| Crystal | Symmetry | Theory | Remark | Volume [Å³/atom] |
|---|---|---|---|---|
| rhombohedral SmCsS2 | #166 | CHGNet 0.3.0 (machine-learned potential) | - | 31.0 |
| tetragonal ordered In0.6Ga0.4Te | #139 | r2SCAN meta-GGA | - | 28.4 |
| orthorhombic ordered LaSe0.5S1.5 | #44 | HSE06 hybrid DFT | - | 27.1 |
| cubic IrRuMgGe | #216 | DFT (PBEsol) | - | 13.8 |
| cubic TiInAg3Se4 | #215 | SCAN | - | 28.0 |
| tetragonal Ga2Ag2Ca | #129 | DFT (PBEsol) | - | 20.1 |
| trigonal Al4N3P | #156 | DFT (PBEsol) | - | 12.5 |
| rhombohedral SnMgBr6 | #148 | MACE-MPA-0 (machine-learned potential) | - | 30.3 |
| monoclinic Ni3Ru4Ir | #10 | DFT (PBEsol) | - | 12.5 |
| Zr4NiGe | I422 | PET-OMat-S (machine-learned potential) | - | 19.3 |
| CaTi2WO8 | C2/m | DFT (PBEsol) | - | 12.0 |
| antiperovskite Sr3SnO | Pm-3m | DFT (PBEsol) | - | 26.5 |
| tetragonal HgCs2F4 | #139 | HSE06 hybrid DFT | - | 22.9 |
| tetragonal PdRh4Mg5 | #123 | r2SCAN meta-GGA | - | 14.9 |
| orthorhombic SnZnMgO4 | #74 | rigid-ion Morse (force field) | - | 11.5 |
| monoclinic Ga3InP3Sb | #6 | HSE06 hybrid DFT | - | 23.6 |
| rhombohedral PdCo4 | #166 | r2SCAN meta-GGA | - | 11.8 |
| Ge5Te6 | C2/m | DFT (PBEsol) | - | 26.3 |
| Ba3Si2GeO9 | R-3m | DFT-LDA | - | 11.8 |
| monoclinic In2Mg | #15 | SevenNet-l3i5 (machine-learned potential) | doubtful | 24.9 |
| tetragonal Pd2TmSi2 | #139 | MACE-MPA-0 (machine-learned potential) | - | 16.9 |
| hexagonal PdSrSb | #194 | r2SCAN meta-GGA | - | 27.5 |
| trigonal SnTi2S6 | #162 | DFT-LDA | - | 18.8 |
| monoclinic Sn2Cd2PAs3 | #5 | WC | - | 27.7 |